Simulation summary

We ran PBEsol on the SrMgZn2(11-20) surface in R-3m (film thickness 4.6 Å) and found that its average nearest-neighbor distance is 2.760 Å, its distance between the top and bottom atomic planes of the slab is 2.826 Å and its min. internuclear distance is 2.576 Å.
When the Sc5ZrIn4(101) surface in P4/mmm (film thickness 9.7 Å) is calculated with PBEsol, the surface energy σ is 1.46 J m⁻².
We ran HSE06 on Al substituting for Sn (site 2 of 2) in SnF3 in Fm-3m (1 in 8) (remark: doubtful) and found that its theoretical maximum bandgap in the neighbourhood of the Fermi energy is 1.591 eV, its net magnetic moment of the simulation cell (spin only) is 1 Bohr magnetons and its largest atomic spin magnetic moment is 0.449 Bohr magnetons.
When a neutral vacant N site (site 1 of 4) in TaNb2N3 in P-3m1 (supercell size: 48 atoms, reference: pure elements) is calculated with r2SCAN, the energy of formation is 3.29 eV.
When a 2D sheet of SnPt2Se6 is calculated with PBEsol, the ionization potential (IP) is 5.83 eV.
When the (101) surface of Mg5In4Al in P4/mmm (9.4 Å film) is calculated with r2SCAN, the theoretical VBM–CBM gap is 0.00 eV.
We ran MS0 on BaSr2IrO6 in C2/m (remark: doubtful: it includes the strain energy of another functional's geometry) and found that its formation enthalpy is -2.08 eV per atom.
When the (11-20) surface of VNiGa in P63/mmc (6.2 Å film) is calculated with HSEsol+SOC, the theoretical VBM–CBM gap is 0.00 eV.
We ran BEEF-vdW on Nb3Ru5B2 in P4/mbm and found that its D(E) averaged from about 0.4 eV below to about 0.4 eV above E_F is 0.329 states/eV per atom.
We ran r2SCAN+D3(BJ)+SOC on Sc4Ag2CuAl in R-3m and found that its D(E) averaged from about 0.4 eV below to about 0.4 eV above E_F is 0.752 states/eV per atom.
We ran GAM on SnGe4Si in Cm and found that its directionally averaged hole effective mass (harmonic mean) is 0.053 m_e.
When AgCrTe2 in R-3m is calculated with MACE-MPA-0 (machine-learned potential), the incompressibility is 42 GPa.
We ran HISS on rock-salt dysprosium monoselenide and found that its net magnetic moment μ is 2.02 μ_B/atom.
When Br incorporated on the S sublattice (next to 2 Cu) in RbGd2CuS4 in Cmcm (on 1 of 16 sublattice sites) is calculated with PBEsol (remark: doubtful), the net magnetic moment of the simulation cell (spin only) is 55.89 Bohr magnetons and the largest atomic spin magnetic moment is 6.899 Bohr magnetons.
We ran HSE06 on ordered In0.2Al0.8As0.2P0.2Sb0.6 in Cm and found that its density is 4.288 g cm⁻³, its average nearest-neighbor distance is 2.535 Å, its lattice parameter along the a axis is 13.99 Å, its b is 4.239 Å, its c is 10.40 Å and its β (conventional cell) is 119.4 °.
When the ordered In0.6Al0.4P(100) surface in C2 (film thickness 4.5 Å) is calculated with HSE06, the surface energy σ is 1.07 J m⁻².
When Ba substituting for Sr in Sr2MgAg in Fm-3m (1 in 16) is calculated with rSCAN (remark: doubtful: it includes the strain energy of another functional's geometry), the substitution energy is 0.03 eV.
We ran TASK on Cs2HOCl in P2_1/m (remark: doubtful) and found that its directionally averaged hole effective mass (harmonic mean) is 5.700 m_e.
When Ca incorporated on the Y sublattice in YAlO2S in P4mm (25% Ca-doped) is calculated with LDA, the theoretical maximum bandgap in the neighbourhood of the Fermi energy is 3.302 eV and the theoretical highest occupied to lowest unoccupied eigenvalue gap is 0.000 eV.
We ran PBEsol on HfIrCoIn in F-43m and found that its Θ_D (elastic) is 300.3 K.
When the In6AsSb5(110) surface in Amm2 (film thickness 8.4 Å) is calculated with vdW-DF-cx, the theoretical VBM–CBM gap is 0.00 eV.
We ran rVV10 on ordered Hf0.75Zr0.25S0.5Se1.5 in Pm and found that its effective mass of electrons is 0.49 m_e.
We ran r2SCAN+rVV10 on Hf incorporated on the vanadium sublattice in corundum-type vanadium(III) oxide (on 1 of 16 sublattice sites) and found that its D(E) averaged from about 0.4 eV below to about 0.4 eV above E_F is 0.443 states/eV per atom, its spin polarization near the Fermi level is 99.23 %, its net magnetic moment of the simulation cell (spin only) is 31 Bohr magnetons and its largest atomic spin magnetic moment is 1.716 Bohr magnetons.
We ran SG4 on a neutral O vacancy (next to 2 Ga and 4 Mg) in Mg6CuGaO8 in P4/mmm (32-atom cell) and found that its D(E) averaged from about 0.4 eV below to about 0.4 eV above E_F is 0.086 states/eV per atom.